Computed values

r2SCAN+rVV10 predicts that Tl3Fe2Se4 (C2/m) has a nearest neighbours (Fe–Se) of 2.35 Å and a nearest neighbours (Tl–Se) of 3.04 Å.